{"compound": "ZnGeO2", "space_group": "No. 36", "method": "PBE", "orientationally averaged effective hole mass (harmonic average) [m_0]": 0.718}
{"compound": "TiCoGa5", "space_group": "No. 123", "system": "-1% [001] uniaxial strain", "method": "PBE", "cell length a [Å]": 4.092, "unit cell dimension c [Å]": 6.439, "mass density [g cm⁻³]": 7.014, "mean nearest-neighbour distance [Å]": 2.535, "d_min(Ga–first shell) [Å]": 2.430, "d_max from Ga to its first coordination shell [Å]": 2.893}
{"compound": "NiAs-type niobium monosulfide", "space_group": "No. 194", "method": "PBE", "average DOS within approximately ±0.2 eV of the Fermi level [states/eV per atom]": 1.322, "Fermi-surface average of v_F [10⁵ m/s]": 2.860}
{"compound": "W4S7Se", "space_group": "No. 156", "system": "(0001) in-plane biaxial strain of -1%", "method": "PBE+D3(BJ)", "orientationally averaged effective hole mass (harmonic average) [m_0]": 0.869, "strain energy [meV/atom]": 3.406, "mean biaxial stress (tension positive) [GPa]": -3.031}
{"compound": "Zr2Nb3C2N3", "space_group": "No. 107", "method": "PBE", "cell length a [Å]": 3.191, "unit cell dimension c [Å]": 22.76, "mass density [g cm⁻³]": 7.556, "mean nearest-neighbour distance [Å]": 2.224}
{"compound": "Fe2Co7Ni", "space_group": "No. 156", "system": "under biaxial strain of +4.5% in the (0001) plane, other dimensions fixed", "method": "PBE", "average DOS within approximately ±0.2 eV of the Fermi level [states/eV per atom]": 1.158, "spin polarisation of the electronic states near the Fermi level [%]": -72.02, "highest spin magnetic moment among all atomic sites [Bohr magnetons]": 2.654, "strain energy [meV/atom]": 56.52, "mean biaxial stress (tension positive) [GPa]": 16.04}
{"compound": "Ba2ScNbO6", "space_group": "P4/mmm", "system": "+2% uniaxial strain along [110]", "method": "r2SCAN", "cell length a [Å]": 4.147, "unit cell dimension c [Å]": 8.268, "mass density [g cm⁻³]": 5.939, "mean nearest-neighbour distance [Å]": 2.180, "d_min(Sc–first shell) [Å]": 2.074, "d_max from Sc to its first coordination shell [Å]": 2.201}
{"compound": "CsCl-type LaHg", "method": "vdW-DF-cx", "average DOS within approximately ±0.2 eV of the Fermi level [states/eV per atom]": 1.322, "Fermi-surface average of v_F [10⁵ m/s]": 3.720}